First-principles data

Within r²SCAN, the (1 1 0) facet of alpha-PbO2-type manganese(II) fluoride is found to have a surface energy of 0.6 J/m2. Within r²SCAN+rVV10, the (0 0 1) facet of monoclinic molybdenum ditelluride is found to have a surface energy of 0.2 J/m2. The (1 0 0) facet of Ca$_6$RuBi$_2$ [P2$_1$/c, monoclinic] was studied in r²SCAN, where its surface energy equals 0.6 J/m2. The (3 3 1) facet of YRhTe [F$\bar{4}$3m, cubic] was studied in r²SCAN+rVV10 (remark: may be polar), where its surface energy equals 1.4 J/m2.